[DFT-r2SCAN] rhombohedral Hg2Zn2Ti9N8 (R-3m, no. 166), NM calculation: mass density = 7.37 g/cm³, cohesive energy of the solid = 5.51 eV atom⁻¹, electronic density of states at the Fermi level N(E_F) = 0.461 per eV per atom
[DFT-r2SCAN] tetragonal NaLi4Mg4Zn5BeAl5Te20 (I-4, no. 82): mass density = 4.35 g/cm³, energy relative to the most stable decomposition products = 24 meV/atom, cohesive energy of the solid = 3.00 eV atom⁻¹
[DFT-r2SCAN] orthorhombic barium iridate (Pnma, no. 62): mass density = 8.43 g/cm³, energy relative to the most stable decomposition products = -4 meV/atom, cohesive energy of the solid = 5.36 eV atom⁻¹, electronic density of states at the Fermi level N(E_F) = 0.49 per eV per atom; vs lab value: BaIrO3 (5H, C2/m): density = 9.08 g/cm³ (crystallographic density)
[DFT-r2SCAN] Ho2NiSn6 (Cmmm): mass density = 8.51 g/cm³, energy relative to the most stable decomposition products = -7 meV/atom, electronic density of states at the Fermi level N(E_F) = 0.31 per eV per atom
[r²SCAN+U] rhombohedral LiMgCr3VO8 (R3m, no. 160): mass density = 4.26 g/cm³, energy relative to the most stable decomposition products = 17 meV/atom
[r²SCAN+U] triclinic Ni8CrNb15O48 (P1, no. 1): mass density = 5.59 g/cm³, energy relative to the most stable decomposition products = 28 meV/atom
[r²SCANh] triclinic SrBi12Sc10ZrO36 (P1, no. 1): mass density = 7.37 g/cm³, energy relative to the most stable decomposition products = 43 meV/atom
[DFT-r2SCAN] orthorhombic VNi3 (Cmcm, no. 63): mass density = 8.68 g/cm³, energy relative to the most stable decomposition products = 10 meV/atom, cohesive energy of the solid = 4.87 eV atom⁻¹, electronic density of states at the Fermi level N(E_F) = 0.71 per eV per atom
[r²SCAN+rVV10] cubic BaLa16As15 (Fm-3m, no. 225), NM calculation: mass density = 6.86 g/cm³, cohesive energy of the solid = 5.04 eV atom⁻¹, electronic density of states at the Fermi level N(E_F) = 0.659 per eV per atom
[DFT-r2SCAN] tetragonal Li2HgSiO4 (I-42m, no. 121): mass density = 5.74 g/cm³, cohesive energy of the solid = 4.59 eV atom⁻¹
[DFT-PBEsol] tetragonal CsV14S4 (P4/mmm, no. 123): mass density = 5.45 g/cm³, energy relative to the most stable decomposition products = 77 meV/atom, electronic density of states at the Fermi level N(E_F) = 1.03 per eV per atom
[DFT-r2SCAN] CuPtO2 (Pmna): mass density = 10.24 g/cm³, energy relative to the most stable decomposition products = -33 meV/atom, cohesive energy of the solid = 4.49 eV atom⁻¹